Crystal, Symmetry, Case, Functional, Remark, Surface energy [J/m²]
NiCu4, C2/m, "(100) surface, 3.6 Å film", DFT-r2SCAN, doubtful: it includes the strain energy of another functional's geometry, 1.89
AgAl6(100) surface, C2/m, 4.3 Å film, DFT-PBE, doubtful: it includes the strain energy of another functional's geometry, 1.00
Pd2Ni3, C2/m, "(100) surface, 3.7 Å film", MEAM (force field), -, 1.67
hafnia(010) surface, Pca21, 15.1 Å film, DFT (LDA), doubtful: it includes the strain energy of another functional's geometry, 2.34